First-principles data

Compound & Case & Functional & Remark & ΔE$_f$(added O), O$_2$ reference at 0 K, uncorrected [eV] \\
\hline
a shorted capacitor of polar (Pca21) Hf0.5Zr0.5O2 (001) between Mo(110) electrodes & 8 cation planes thick, ordered alloy, bcc Mo strained to fit the film, abrupt single-domain model, polarization counted from cubic fluorite, polarized from bottom to top, with one added O atom in the bottom electrode, one per 79 Å², neutral cell & LDA on r²SCAN+rVV10 geometries & not checked against measurements & -2.42 \\